Calculated properties

formula & symmetry & system & functional & largest Y–ligand distance in the first coordination shell [angstrom] & mean strain normal to the load axis [%] \\
\hline
RbCdYBr5Cl & P1 & +1% uniaxial strain along [001] & r²SCAN & 2.813 & -0.222 \\